{"formula": "orthorhombic OsB2", "sg": "Pmmn", "case": "(110) surface, ending in B over Os", "xc": "DFT-r2SCAN", "direction-averaged surface stress (tensile positive) [N/m]": 4.5}
{"formula": "orthorhombic CuSe₂", "sg": "Pnnm", "case": "(010) surface, Se-terminated, with Cu beneath", "xc": "DFT-r2SCAN", "direction-averaged surface stress (tensile positive) [N/m]": 1.6}
{"formula": "Hf2Pd2InSb", "sg": "I-42d", "case": "(101) surface, ending in half a plane of Pd over HfSb", "xc": "DFT-r2SCAN", "direction-averaged surface stress (tensile positive) [N/m]": 1.3}
{"formula": "B31 RhSi", "case": "(001) surface, Si-terminated, with Rh beneath", "xc": "DFT-r2SCAN", "direction-averaged surface stress (tensile positive) [N/m]": -0.8}
{"formula": "GaCrSnO6", "sg": "P42nm", "case": "(110) surface, ending in O over 2 O", "xc": "DFT-r2SCAN", "direction-averaged surface stress (tensile positive) [N/m]": 1.5}
{"formula": "La3Ni3Zn", "sg": "Cmcm", "case": "(001) surface, ending in half a plane of LaNi over La", "xc": "DFT-r2SCAN", "direction-averaged surface stress (tensile positive) [N/m]": 0.5}
{"formula": "L12 Pd₃Y", "case": "(111) surface, Pd3Y-terminated, with Pd3Y beneath", "xc": "DFT-r2SCAN", "direction-averaged surface stress (tensile positive) [N/m]": 1.4}
{"formula": "C18H28Cl4N4O10S2Zn", "sg": "P-1", "case": "(010) surface, ending in 2 H (out of 3 H) over H (out of 3 H) and H", "xc": "r²SCAN+rVV10", "direction-averaged surface stress (tensile positive) [N/m]": 0.1}
{"formula": "tetragonal C₂TaTi", "sg": "P4/mmm", "case": "(110) surface, C2TaTi-terminated, with C2TaTi beneath", "xc": "DFT-r2SCAN", "direction-averaged surface stress (tensile positive) [N/m]": 4.1}
{"formula": "CsCl-type TaW", "case": "(110) surface, TaW-terminated, with TaW beneath", "xc": "DFT-r2SCAN", "direction-averaged surface stress (tensile positive) [N/m]": 4.6}
{"formula": "LaNi", "sg": "Cmcm", "case": "(010) surface, ending in La over Ni", "xc": "DFT-r2SCAN", "direction-averaged surface stress (tensile positive) [N/m]": 1.2}
{"formula": "hexagonal BiSbSc₂", "sg": "P6₃/mmc", "case": "(101̄0) surface, terminated by Bi (out of Sc₂Bi), with 2 Sc (out of Sc₂Bi) and 2 Sb beneath", "xc": "r²SCAN+rVV10", "direction-averaged surface stress (tensile positive) [N/m]": 0.5}
{"formula": "rock-salt BiY", "sg": "Fm3̄m", "case": "(110) surface, BiY-terminated, with BiY beneath", "xc": "r²SCAN+rVV10", "direction-averaged surface stress (tensile positive) [N/m]": 1.2}
{"formula": "hexagonal GaNi₂", "sg": "P6₃/mmc", "case": "(101̄0) surface, NiGa-terminated, with 2 Ni beneath", "xc": "DFT-r2SCAN", "direction-averaged surface stress (tensile positive) [N/m]": 4.3}
{"formula": "hexagonal Ru₃W", "sg": "P6₃/mmc", "case": "(101̄1) surface, terminated by 2 Ru, with WRu beneath", "xc": "DFT-r2SCAN", "direction-averaged surface stress (tensile positive) [N/m]": 3.7}
{"formula": "monoclinic AgCuSnTe₃", "sg": "P2₁/m", "case": "(001) surface, AgTe₂-terminated, with Sn beneath", "xc": "r²SCAN+rVV10", "direction-averaged surface stress (tensile positive) [N/m]": 0.4}